Calculations on a freestanding (001)-oriented Hf₀.₅Zr₀.₅O₂ thin film 6 cation layers thick, cut from the ferroelectric orthorhombic Pca2_1 phase (polar axis c, Hf and Zr in alternate planes, with 1 × (O added as a peroxide) on each face per 26 Å² cell, faces named by its polarization as cut) with r²SCAN+rVV10 (remark: not checked against measurements; the film left that phase as it relaxed, and what it became depends on the search) yield a Δd_1,2/d_bulk (cation layers counted from the positive-polarization face) of 3.8 %, a Δd_2,3/d_bulk (cation layers counted from the positive-polarization face) of 4.5 %, a Δd_3,4/d_bulk (cation layers counted from the positive-polarization face) of 3.7 %, a Δd_4,5/d_bulk (cation layers counted from the positive-polarization face) of 4.5 % and a Δd_5,6/d_bulk (cation layers counted from the positive-polarization face) of 3.8 %.

Calculations on a free-standing (01-12) film of 8 cation layers cut from α (corundum, R-3c) Al2O3 (indexed on a 4.8 × 4.8 × 13.0 Å cell, with 3 H2O taken up on each face per 24 Å² cell) with r²SCAN+rVV10 (remark: not checked against measurements) yield a cation interlayer relaxation Δd_1,2 vs. bulk (counted from the surface inward, top and bottom averaged) of 1.6 %, a cation interlayer relaxation Δd_2,3 vs. bulk (counted from the surface inward, top and bottom averaged) of -0.1 %, a cation interlayer relaxation Δd_3,4 vs. bulk (counted from the surface inward, top and bottom averaged) of 0.1 % and a cation interlayer relaxation Δd_4,5 vs. bulk (counted from the surface inward, top and bottom averaged) of 0.0 %.

Calculations on a free-standing (110) film of 16 cation layers cut from zinc blende (F-43m) AlN (indexed on a 4.4 × 4.4 × 4.4 Å cell, bare) with r²SCAN+rVV10 (remark: this method missed its lab check) yield a cation interlayer relaxation Δd_1,2 vs. bulk (counted from the surface inward, top and bottom averaged) of -15.5 %, a cation interlayer relaxation Δd_2,3 vs. bulk (counted from the surface inward, top and bottom averaged) of 3.9 %, a cation interlayer relaxation Δd_3,4 vs. bulk (counted from the surface inward, top and bottom averaged) of -1.0 %, a cation interlayer relaxation Δd_4,5 vs. bulk (counted from the surface inward, top and bottom averaged) of 0.4 %, a cation interlayer relaxation Δd_5,6 vs. bulk (counted from the surface inward, top and bottom averaged) of -0.1 % and a cation interlayer relaxation Δd_6,7 vs. bulk (counted from the surface inward, top and bottom averaged) of 0.0 %.

With r²SCAN+rVV10, we obtain for a free-standing (001)-cut slab of Pbca TiO₂ (brookite) containing 4 layers of metal atoms (indexed on a 9.2 × 5.4 × 5.1 Å cell, bare) (remark: this method missed its lab check) a cation interlayer relaxation Δd_1,2 vs. bulk (counted from the surface inward, top and bottom averaged) of -2.7 % and a cation interlayer relaxation Δd_2,3 vs. bulk (counted from the surface inward, top and bottom averaged) of 3.7 %.

Calculations on a free-standing (001) film of 6 cation layers cut from polar orthorhombic (Pca21) ZrO2 (polar axis c, in-plane lattice relaxed, with areas as cut, bare, faces named by its polarization as cut) with r²SCAN+rVV10 (remark: this method missed its lab check; the film left that phase as it relaxed, and what it became depends on the search) yield a Δd_1,2/d_bulk (cation layers counted from the positive-polarization face) of -3.8 %, a Δd_2,3/d_bulk (cation layers counted from the positive-polarization face) of 12.8 %, a Δd_3,4/d_bulk (cation layers counted from the positive-polarization face) of -4.3 %, a Δd_4,5/d_bulk (cation layers counted from the positive-polarization face) of 12.8 % and a Δd_5,6/d_bulk (cation layers counted from the positive-polarization face) of -3.7 %.

Calculations on a (100)-oriented freestanding β-Ga₂O₃ (C2/m) film 6 cation layers thick (indexed on a 12.2 × 3.0 × 5.8 Å cell, 2×1 cell, with 4 H2O taken up on each face per 35 Å² cell) with r²SCAN+rVV10 (remark: not checked against measurements) yield a cation interlayer relaxation Δd_1,2 vs. bulk (counted from the surface inward, top and bottom averaged) of 0.1 %, a cation interlayer relaxation Δd_2,3 vs. bulk (counted from the surface inward, top and bottom averaged) of 0.1 % and a cation interlayer relaxation Δd_3,4 vs. bulk (counted from the surface inward, top and bottom averaged) of -0.1 %.

With r²SCAN+rVV10, we obtain for a free-standing (110) film of 5 cation layers cut from polar orthorhombic (Pmn21) HfO2 (indexed on a 3.4 × 5.1 × 3.8 Å cell, with 2 × (O replaced by NH) on each face per 47 Å² cell) (remark: not checked against measurements) a cation interlayer relaxation Δd_1,2 vs. bulk (counted from the surface inward, top and bottom averaged) of -2.5 % and a cation interlayer relaxation Δd_2,3 vs. bulk (counted from the surface inward, top and bottom averaged) of 0.2 %.

With r²SCAN+rVV10, we obtain for a freestanding (101̄0)-oriented film of wurtzite ZnO (P63mc, 6 cation layers thick) (2×1 cell, with 1 NH3 taken up on each face per 34 Å² cell) (remark: not checked against measurements; sensitive to the arrangement of H) a Δd_1,2/d_bulk (cation layers counted from the higher-vacuum-level face) of -2.2 %, a Δd_2,3/d_bulk (cation layers counted from the higher-vacuum-level face) of -0.3 %, a Δd_3,4/d_bulk (cation layers counted from the higher-vacuum-level face) of -0.1 %, a Δd_4,5/d_bulk (cation layers counted from the higher-vacuum-level face) of -0.3 % and a Δd_5,6/d_bulk (cation layers counted from the higher-vacuum-level face) of -2.2 %.